Task: estimate the r²SCAN result for zircon-type BO4Ta(101).
Answer: surface energy 1.00 J/m²

Task: estimate the Boltzmann equation in the hybrid HSE06, with Be's mass set to 200.6 result for HgBeTe2 (I-42d) (temperature: 300, mass of: Be, mass: 200.6).
Answer: share of the lattice thermal conductivity that is tunnelling between modes at 300 K by the Boltzmann equation in HSE06, with one element's mass changed 3.00 %, share of the heat-carrying phonons' scattering that is by four-phonon collisions at 300 K by the Boltzmann equation in HSE06, with one element's mass changed 20.0 %, free path beyond which half of the heat is carried at 300 K by the Boltzmann equation in HSE06, with one element's mass changed 143.8 nm, lattice thermal conductivity along a at 300 K by the Boltzmann equation in HSE06, with one element's mass changed 3.02 W/(m K), lattice thermal conductivity along b at 300 K by the Boltzmann equation in HSE06, with one element's mass changed 3.02 W/(m K) and lattice thermal conductivity along c at 300 K by the Boltzmann equation in HSE06, with one element's mass changed 2.74 W/(m K)

Task: estimate the r2SCAN+U result for MnO3Se (Pnma, #62).
Answer: net magnetic moment 0.00 μB per atom

Task: estimate the r²SCAN result for BiCuOSe (P4/nmm, #129).
Answer: density 8.81 g/cm³, energy above competing phases -8 meV/atom and cohesive energy 3.61 eV/atom
Experiment gives it a density of 8.9 g/cm³ (298 K, theoretical density from cell).